{"compound": "tetragonal In1 Pd2 Th2", "space_group": "P4/mbm", "method": "r2SCAN+SOC", "DOS near EF (about ±0.4 eV) [states/eV per atom]": 0.647}
{"compound": "Zr5TiC6", "space_group": "C2/m", "method": "DFT-PBEsol", "DOS near EF (about ±0.4 eV) [states/eV per atom]": 0.161}
{"compound": "1T-NbS2", "system": "Si(S) defect, 5.56% Si", "method": "optB88-vdW", "DOS near EF (about ±0.4 eV) [states/eV per atom]": 0.523}
{"compound": "cubic N1 Zn3 Zr3", "space_group": "Fd-3m", "method": "vdW-DF", "DOS near EF (about ±0.4 eV) [states/eV per atom]": 0.660}
{"compound": "tetragonal C1 Co1 La2 Mg1", "space_group": "P4/mmm", "system": "Fe(Co) defect, 1 in 6", "method": "r2SCAN-L", "DOS near EF (about ±0.4 eV) [states/eV per atom]": 0.682}
{"compound": "orthorhombic Ag1 Ca2 Si3", "space_group": "Fmmm", "system": "Sn(Si) defect (site 2 of 2), 1 in 12", "method": "DFT (r2SCAN)", "DOS near EF (about ±0.4 eV) [states/eV per atom]": 0.200}
{"compound": "tetragonal Au1 Ca4 Zn1", "space_group": "P4/mmm", "system": "neutral V(Au) defect, 24-atom cell", "method": "TM", "DOS near EF (about ±0.4 eV) [states/eV per atom]": 0.845}
{"compound": "rhombohedral Mo2 Ta5", "space_group": "R-3m", "system": "Zr(Ta) defect (next to 4 Mo and 10 Ta), 20% Zr", "method": "AM05", "DOS near EF (about ±0.4 eV) [states/eV per atom]": 1.022}
{"compound": "orthorhombic Au1 In3 Sb1 Sn1", "space_group": "Pmm2", "system": "Bi(Sn) defect, 1 in 4", "method": "hybrid DFT (HSE06)", "DOS near EF (about ±0.4 eV) [states/eV per atom]": 0.419}
{"compound": "rhombohedral Al1 Au4 Mg2 Sc1", "space_group": "R-3m", "system": "neutral Au(Al) defect, 32-atom cell", "method": "DFT (r2SCAN)", "DOS near EF (about ±0.4 eV) [states/eV per atom]": 0.383}
{"compound": "monoclinic Cr1 Fe1 Mo2 Ta2", "space_group": "C2/m", "method": "MS1", "DOS near EF (about ±0.4 eV) [states/eV per atom]": 0.861, "electron spin polarization in an energy window around EF [%]": 11.67, "largest local magnetic moment (spin contribution) [Bohr magnetons]": 2.192}
{"compound": "cubic Cu3 O12 Ti4", "space_group": "Im-3", "system": "neutral V(Cu) defect, 38-atom cell", "method": "hybrid DFT (HSE06)", "DOS near EF (about ±0.4 eV) [states/eV per atom]": 0.387}
{"compound": "monoclinic Ag2 Pd3 Sn1", "space_group": "P2/m", "method": "vdW-DF2", "DOS near EF (about ±0.4 eV) [states/eV per atom]": 0.330}
{"compound": "CV2", "space_group": "P-3m1", "system": "Ge substituting for C, 1 in 9", "method": "DFT-PBEsol", "DOS near EF (about ±0.4 eV) [states/eV per atom]": 0.698}
{"compound": "AlB2-type CrB2", "system": "P(B) defect, 6.25% P", "method": "hybrid DFT (HSE06)", "DOS near EF (about ±0.4 eV) [states/eV per atom]": 0.181, "electron spin polarization in an energy window around EF [%]": 26.34, "net magnetic moment of the simulation cell (spin only) [Bohr magnetons]": 19.81, "largest local magnetic moment (spin contribution) [Bohr magnetons]": 2.568}
{"compound": "La2AgCu3As4", "space_group": "C222", "method": "DFT (LDA)", "DOS near EF (about ±0.4 eV) [states/eV per atom]": 0.217}
{"compound": "WAl12", "space_group": "Im-3", "system": "Ir substituting for W, 1 in 4", "method": "rev-vdW-DF2", "remark": "doubtful", "DOS near EF (about ±0.4 eV) [states/eV per atom]": 0.292}
{"compound": "cubic Mo7 Nb9", "space_group": "Pm-3m", "method": "vdW-DF3-opt2", "DOS near EF (about ±0.4 eV) [states/eV per atom]": 0.770}
{"compound": "Ti5Ru4Ga", "space_group": "P4/mmm", "system": "Al substituting for Ga, 1 in 4", "method": "r2SCAN-L", "DOS near EF (about ±0.4 eV) [states/eV per atom]": 0.597}
{"compound": "tetragonal Pd3 Pt2", "space_group": "I4/mmm", "system": "neutral V(Pt) defect, 25-atom cell", "method": "hybrid DFT (HSE06)", "DOS near EF (about ±0.4 eV) [states/eV per atom]": 1.194}
{"compound": "Y2Cu2P3", "space_group": "P-1", "method": "DFT-PBEsol", "DOS near EF (about ±0.4 eV) [states/eV per atom]": 0.170}
{"compound": "tetragonal Ag1 In2 Nb1", "space_group": "P4/mmm", "system": "Cu(Ag) defect, 1 in 8", "method": "r2SCAN+D3(BJ)-ATM", "DOS near EF (about ±0.4 eV) [states/eV per atom]": 0.306}
{"compound": "triclinic Ag5 Au1 Zn6", "space_group": "P-1", "system": "neutral Au(Ag) defect (site 3 of 3), 24-atom cell", "method": "rev-vdW-DF2", "remark": "doubtful: the k-mesh, or the interpolation on it, may be too coarse", "DOS near EF (about ±0.4 eV) [states/eV per atom]": 0.233}
{"compound": "monoclinic S7 Sb1 Ta4", "space_group": "C2/m", "system": "close pair", "method": "rVV10", "DOS near EF (about ±0.4 eV) [states/eV per atom]": 0.574, "defect–defect interaction energy (negative if attractive) [eV]": -0.258}